Within DFT-PBEsol, Pt3B (P6322) is found to have an atomic volume of 13.4 Å³/atom.
Within SevenNet-l3i5 (machine-learned potential), Ba2ScTiO6 (Fm-3m) is found to have an atomic volume of 14.0 Å³/atom.
ZnAlSbTe (R3m) (+1% uniaxial strain along [1-100]) was studied in DFT-PBEsol (remark: doubtful), where its static k value equals 12.6.
ordered InTe0.25Se0.5S0.25 (Cm) (-4.5% biaxial strain in the (100) plane) was studied in DFT (LDA), where its atomic volume equals 27.0 Å³/atom.
Within PBEsol+DMFT, Ti2Pt3 (C2/m) is found to have a largest long-lived d-shell local moment in the paramagnetic state of 0.167 Bohr magnetons, a max. instantaneous d moment of 1.590 Bohr magnetons and a ratio of the quasiparticle effective mass to the band mass of 1.151.
LiScSeTe (P3m1) was studied in PET-MAD-S 1.6 (machine-learned potential) (remark: without LO-TO splitting), where its top zone-centre optical mode equals 362 1/cm.
AgCd2InS4 (I-42m) (at 3 GPa) was studied in PBE0, where its atomic volume equals 24.0 Å³/atom.
Within RPA@r2SCAN, LaRhTe (F-43m) is found to have a formation energy of -1.16 eV atom⁻¹.
NbWO4 (Pm) was studied in HISS (remark: doubtful: it includes the strain energy of another functional's geometry), where its NbO2–WO2 mixing energy (R3m endmembers as reference) equals 3.016 meV/atom.
Ba2LaRuO6 (R-3) (-0.75% biaxial strain in the (0001) plane) was studied in DFT-HSE06 (remark: not the ground state; without LO-TO splitting), where its top zone-centre optical mode equals 768 1/cm.
Ba2Sb (I4/mmm) (-1.5% uniaxial strain along [110]) was studied in DFT-PBEsol, where its theoretical E_gap equals 0.00 eV.
Cu8Al (I4/mmm) was studied in EAM (force field) (remark: without LO-TO splitting), where its top zone-centre optical mode equals 280 1/cm.
Within DFT (LDA), Sc3C (P63/mcm) is found to have a density of states N(E) averaged over approximately EF ± 0.2 eV of 1.714 states/eV per atom.
Zr3Ti6CN2 (C2/m) (+2.4% biaxial strain in the (001) plane) was studied in DFT-r2SCAN, where its unit-cell parameter a equals 7.895 Å, its b lattice parameter equals 8.779 Å, its c-axis lattice parameter equals 5.522 Å, its crystal density equals 5.228 g/cm³, its mean distance to the closest neighbouring atom equals 2.141 Å and its minimum first-shell coordination distance d_min of C equals 2.096 Å.
Within HSE06+D3, In3Ga3Se2STe3 (P1) is found to have a theoretical E_gap of 1.16 eV.
Sc3Pd2Pt (P4/mmm) was studied in DFT-HSE06, where its formation energy equals -1.18 eV atom⁻¹.
B2 MnRh (+0.8% biaxial strain in the (110) plane) was studied in DFT-PBEsol (remark: without LO-TO splitting), where its top zone-centre optical mode equals 232 1/cm.
nitinol (Pmma) (on the lattice of TiPd) was studied in WC, where its density of states N(E) averaged over approximately EF ± 0.2 eV equals 1.242 states/eV per atom and its mean Fermi speed equals 2.471 10⁵ m/s.
SrZn2SiAs (I4mm) was studied in optB88-vdW, where its theoretical E_gap equals 0.00 eV.
Within PET-OMAD-S (machine-learned potential), BaTl2Te4 (P4/nbm) is found to have a formation energy of -0.54 eV atom⁻¹.
Within DFT-r2SCAN, Ir3PtGa4 (P4/mmm) is found to have a density of states N(E) averaged over approximately EF ± 0.2 eV of 0.211 states/eV per atom.
Within DFT-r2SCAN, SrPbTeO6 (P312) (remark: without LO-TO splitting) is found to have a top zone-centre optical mode of 674 1/cm.
Within DFT-r2SCAN, SrPt4Ag (F-43m) (on the lattice of CaPt4Ag) is found to have a theoretical E_gap of 0.00 eV.
ZnLiVO4 (Cmcm) (at 5 GPa) was studied in PBEsol+U, where its atomic volume equals 10.4 Å³/atom.
Heusler TiNi2Ga was studied in HSE12s, where its theoretical E_gap equals 0.00 eV.
scandium(III) selenide (P21/m) was studied in DFT-PBEsol, where its formation energy equals -1.69 eV atom⁻¹.
Within DFT-PBEsol, NaCaYF6 (P3) is found to have an elastic constant C33 of 152.7 GPa, an elastic constant C44 of 48.07 GPa, a Poisson's ratio (Voigt–Reuss–Hill average) of 0.272, a polycrystalline longitudinal elastic wave velocity vl of 5.983 km/s, a polycrystalline transverse sound velocity of 3.346 km/s and a ΘD (elastic) of 483.8 K.
Within PBEsol+DMFT, VFeCoGa (F-43m) is found to have a largest long-lived d-shell local moment in the paramagnetic state of 0.579 Bohr magnetons, a max. instantaneous d moment of 1.797 Bohr magnetons and a ratio of the quasiparticle effective mass to the band mass of 1.815.
Within PET-OMAD-S (machine-learned potential), ZnMoPt6 (P4/mmm) is found to have a min. optical phonon freq. at Γ (imag. as negative) of 88.99 1/cm.
Within DFT-PBEsol, wurtzite BeO (P63mc) (+4.5% shear strain between [1-100] and [11-20]) (remark: without LO-TO splitting) is found to have a top zone-centre optical mode of 872 1/cm. In the lab, unstrained BeO (bromellite, P63mc) shows a highest zone-centre phonon of 1097 cm⁻¹ (Raman).
Pd4Au4Ge (I4/mmm) was studied in HSE12s, where its elastic constant C33 equals 126.7 GPa, its elastic constant C44 equals 33.55 GPa, its Poisson's ratio (Voigt–Reuss–Hill average) equals 0.407, its polycrystalline longitudinal elastic wave velocity vl equals 3.186 km/s, its polycrystalline transverse sound velocity equals 1.260 km/s and its ΘD (elastic) equals 167.5 K.
Within PET-OMat-S (machine-learned potential), CoPtFe (Imm2) is found to have a formation energy of -0.10 eV atom⁻¹.